Computed values

When an isolated sheet of BiSbSe3 (R3m) (2 layers thick) is calculated with HSE06, the calculated E_gap is 0.69 eV.
We ran SevenNet-l3i5 (machine-learned potential) on the (11-20) surface of CuTiO2 (R-3m) (d_slab = 8.7 Å) and found that its surface energy per unit area is 0.92 J/m2.
When NbMoCN (P63mc) is calculated with PBE, the length of lattice vector a is 2.927 Å, the unit-cell parameter c is 11.54 Å, the crystallographic density D_x is 8.334 g cm⁻³, the mean nearest-neighbour (NN) spacing is 2.193 Å and the separation of the closest pair of atoms is 2.159 Å.
When the (1 1 0) surface of inverse Heusler Mn2CoAl (F-43m) (d_slab = 6.0 Å) is calculated with SCAN, the net magnetization is 2.01 μB/atom.
When N substituting for S in Mg2SO (P4/mmm) (under +0.5% of biaxial strain in the (001) plane, 1 in 8) is calculated with PBEsol, the length of lattice vector a is 3.418 Å, the unit-cell parameter c is 4.660 Å, the average distance from the dopant site to its 6 nearest neighbors is 2.165 Å and the volume change per atom is -1.768 %.
We ran PBE on fcc elemental rhodium and found that its electronic DOS in a window of about ±0.4 eV centered on the Fermi energy is 1.341 states/eV per atom.
We ran PBEsol on SnGe5N8 (I-4) and found that its electron effective mass is 0.18 mₑ.
When the (1 1 1) surface of L12 TaCo3 (d_slab = 8.4 Å) is calculated with PBE, the vacuum work function is 4.88 eV.